DFT results

According to HSE06 + Boltzmann transport with a constant mean free path, monoclinic Ni₄B₃ (structure optimized with r2SCAN, axes chosen so that c > a > b) (remark: the same calculation in r2SCAN missed its lab check) has a 1/(e·abs(mean RH)) at 295 K of 5.28 ×10²² cm⁻³ and a 295 K Hall mobility per nm of MFP of 0.661 cm2/V·s.

At the HSE06 + Boltzmann transport with a constant mean free path level, tetragonal TaRu (r²SCAN geometry) (remark: the same calculation in r2SCAN missed its lab check; the lattice has imaginary phonons at 295 K in one or more functionals; the mean Hall coefficient's sign depends on the scattering that is assumed) shows a 1/(e·abs(mean RH)) at 295 K of 9.10 ×10²² cm⁻³ and a 295 K Hall mobility per nm of MFP of 1.06 cm2/V·s.

At the PBEsol + Boltzmann transport with a constant mean free path level, orthorhombic Hf1 Ru1 Si1 [Ima2, no. 46] (r2SCAN-relaxed structure, c < a < b) (remark: the same calculation in r2SCAN missed its lab check; so anisotropic that a polycrystal's value can lie far from the mean) shows a 1/(e·abs(mean RH)) at 295 K of 1.09 ×10²² cm⁻³ and a 295 K Hall mobility per nm of MFP of 1.99 cm2/V·s.

At the r2SCAN+SOC + Boltzmann transport with a constant mean free path level, Re3As7 [Im-3m] (r2SCAN structure) (remark: the same calculation in r2SCAN missed its lab check; the mean Hall coefficient's sign depends on the scattering that is assumed) shows a 1/(e·abs(mean RH)) at 295 K of 0.888 ×10²² cm⁻³ and a 295 K Hall mobility per nm of MFP of 1.07 cm2/V·s.

At the HSE06 + Boltzmann transport with a constant mean free path level, L12 Pd₃Sn [Pm-3m, no. 221] (r²SCAN geometry) (remark: the same calculation in r2SCAN missed its lab check) shows a 1/(e·abs(mean RH)) at 295 K of 0.198 ×10²² cm⁻³ and a 295 K Hall mobility per nm of MFP of 8.64 cm2/V·s.

According to HSE06 + Boltzmann transport with a constant mean free path, ZrPt [Cmcm] (r2SCAN structure, axes a < c < b) (remark: the same calculation in r2SCAN missed its lab check; the lattice has imaginary phonons at 295 K in one or more functionals) has a 1/(e·abs(mean RH)) at 295 K of 1.67 ×10²² cm⁻³ and a 295 K Hall mobility per nm of MFP of 2.00 cm2/V·s.

At the LAK + Boltzmann transport with a constant mean free path level, cubic Na1 O4 Pd3 [Pm-3n, no. 223] (r²SCAN geometry) (remark: the same calculation in r2SCAN missed its lab check) shows a 1/(e·abs(mean RH)) at 295 K of 4.84 ×10²² cm⁻³ and a 295 K Hall mobility per nm of MFP of 0.590 cm2/V·s.

According to r2SCAN + Boltzmann transport with a constant mean free path, α-PdBi₂ [C2/m, no. 12] (r²SCAN geometry, b < c < a setting) (remark: this method missed its lab check) has a 1/(e·abs(mean RH)) at 295 K of 2.81 ×10²² cm⁻³ and a 295 K Hall mobility per nm of MFP of 1.27 cm2/V·s.